Calculations on the La$_{3}$Ni$_{2}$Cu$_{9}$ (011) surface in Immm, orthorhombic (no spin) with r²SCAN (remark: perhaps lowered by a distortion) yield a surface energy of 1.15 J/m².
With HSE, we obtain for LiGeSi$_{3}$As$_{4}$ in Pbam, orthorhombic a computed minimum vertical gap between the valence and conduction bands of 1.69 eV.
With r²SCAN, we obtain for Ba4Zr4Al14Te in P4/mmm a heat of formation of -0.48 eV atom⁻¹.
Calculations on the ScHf$_{5}$N$_{4}$ (11$\bar{2}$) surface in C2/m, monoclinic with r²SCAN yield a work function of 3.23 eV.
With r²SCAN, we obtain for aluminum (Al) in Cm, monoclinic a weighted surface energy of the Wulff shape of 0.44 J/m², a surface area fraction of the dominant form on the equilibrium crystal shape of 64 %, a flatness of the crystal's equilibrium form of 3.62, a particle elongation (Gibbs–Wulff construction) of 1.03, a sphericity of the Wulff shape of 0.67 and a nanoparticle formation energy (size 5 nm) of 0.151 eV atom⁻¹. Experiment gives Al (Fm-3m) a mean surface energy of 1.1 J/m² (300 K, approximate).
Calculations on CuGaW2O8 in C2/c with r²SCAN yield an ε$_{∞}$ (r2SCAN) of 6.87.
With r²SCAN+rVV10, we obtain for InSbSe in Pm an average volume per atom of 33.4 Å^3/atom.
With DD-r²SCANH with spin-orbit coupling, we obtain for lead monoxide (PbO) in P2$_{1}$3, cubic a bandgap difference (lowest direct − fundamental, DD-r2SCANH) of 0.02 eV.
With r²SCAN+rVV10, we obtain for Na$_{2}$Li$_{2}$Ru$_{7}$Ga$_{2}$Al$_{6}$ in I4/mmm, tetragonal a density of 6.08 g cm⁻³, an energy relative to competing phases of 40 meV per atom, a cohesive energy of the solid of 4.75 eV atom⁻¹ and a DOS at E$_{F}$ of 0.62 per eV per atom.
With r²SCAN with spin-orbit coupling, we obtain for In$_{15}$IrV$_{15}$AsO$_{64}$ in P1, triclinic a r²SCAN valence-band split-off gap Δ$_{so}$ of 0.511 eV, a r2SCAN spin splitting at the valence band maximum of 13 meV, a linear-in-k spin-splitting parameter of the valence band edge from r²SCAN of 0.09 eV Å, a Rashba-like share of the spin pattern at the top of the valence band (r2SCAN meta-GGA) of 14 % and a single-axis spin fraction at the valence band edge in r²SCAN of 93 %.
With GGA-PBEsol, we obtain for PdPtIn$_{2}$ in Fm$\bar{3}$m, cubic (compare: mixture) a V$_{0}$ (PBEsol) of 17.26 Å^3/atom and an energy of formation ΔE$_{f}$ (GGA-PBEsol) of -0.481 eV atom⁻¹.
Calculations on Ti2InN in P-3m1 with r²SCAN yield a magnetization M of 0.00 Bohr magnetons per atom.